Calculated properties

r2SCAN+rVV10 gives a C atom (bonded to 3 H and C; one of 4 alike) of intact adsorbed Si(OEt)4 on pristine NiAl(110) (coverage 1.08 per nm²) (remark: partly dissociated, with a bond stretched by over 18%) a bond length d(C-H) of 1.09 Å, a C-C bond distance of 1.51 Å and a height along the surface normal, measured from the adsorbate-free slab's topmost heavy atom of 3.5 Å.
HSE06-D3(BJ)//r2SCAN+rVV10 predicts that the reaction O-H* + TiI4 → O-TiI3* + HI on a-SiO2 with an OH site density of 4.1 sites/nm² (1.45 nm² cell) (remark: not checked against measurements; one patch of a glass that a learned potential made; the slab has a lower form) has a reaction energy to the adsorbed products, relative to the separated reactants of -1.07 eV, a reaction energy between isolated reactants and isolated products of -0.74 eV and a by-product desorption energy of 0.34 eV.
DFT-PBEsol gives monoclinic P21/c ZrO2 co-doped with Gd (6.25%) and Nb (6.25%) on the cation sublattice (stress-free, one quasi-random Zr28Gd2Nb2O64 cell) a mean strain-clamped static permittivity, electronic plus ionic of 21.7, a smallest eigenvalue of the static εr tensor at zero strain change of 17.4, a middle principal static relative permittivity at fixed strain of 22.8 and a maximum principal static dielectric constant, strain-clamped of 24.8.
HSE06 ΔSCF on r2SCAN geometries gives an O atom (of a hydroxyl; neighbours Zn at 1.97 Å (which has 4 O), Zn at 2.02 Å (4 O), In at 2.24 Å (6 O); H at 1.006 Å; 1.01 Å from the defect) at interstitial H (charge +1; as a hydroxyl; nearest metals Zn at 2.2 Å, Ga at 2.4 Å, Zn at 2.4 Å, In at 2.6 Å and In at 2.8 Å) in non-crystalline In–Ga–Zn oxide with [In]:[Ga]:[Zn] = 2:1:1 (remark: a learned potential made the glass; without the cell's charged background, about 0.2 eV higher per unit of positive charge) an O 1s XPS binding energy shift vs. the mean over O atoms in the defect-free film of 1.61 eV.
PBEsol on HSE06 geometries gives an oxygen divacancy in hafnon (HfSiO4) (charge -3, spin 1/2, about C1 symmetry, nucleus: Hf with 6 O at 2.11 to 2.68 Å and 1 Hf at 3.06 Å, 3.06 Å from the atom with the most spin) (remark: hardly checked against measurements for such a metal; the orbital term is left out, and may be large; the isotropic part lacks core polarization) a ¹⁷⁷Hf Fermi contact hyperfine interaction of 107 MHz and a ¹⁷⁷Hf anisotropic hyperfine parameter b (A∥ = a + 2b) of 8.88 MHz.
DFT-r2SCAN predicts that an O atom (neighbours Ga at 1.79 Å (which has 3 O), In at 2.11 Å (5 O), In at 2.29 Å (5 O); 2.33 Å from the defect) at an O vacancy holding one H (charge +1; as H on metal; the missing O was bonded to 2 In, 1 Ga and 1 Zn; nearest metals Ga at 1.6 Å, Zn at 2.0 Å, In at 2.2 Å, In at 2.6 Å and Zn at 3.3 Å) in amorphous InGaZnO4 cooled from the melt at 3 K/ps (remark: such values missed their lab check; a learned potential made the glass; the sign means little, as η is near 1) has a ¹⁷O quadrupolar coupling constant C_Q of -4.10 MHz and a quadrupolar asymmetry of 0.97.
scalar-relativistic PBE0 predicts that an isolated pair of neutral W and Bi atoms (lowest electronic state found, head-on collision, by centre-of-mass energy) (remark: not checked against measurements) has a distance of closest approach r0 at E = 300 eV of 1.041 Å, a distance of closest approach r0 at E = 1000 eV of 0.789 Å and a distance of closest approach r0 at E = 3000 eV of 0.594 Å.
r2SCAN with HSE06 band edges predicts that interstitial Na in HfO2 (P42/nmc) (with the pure elements as reservoirs) (remark: a lower state may be missing; not checked against measurements) has a midgap formation energy of 1.64 eV and a lowest-formation-energy charge state at midgap of 1 e.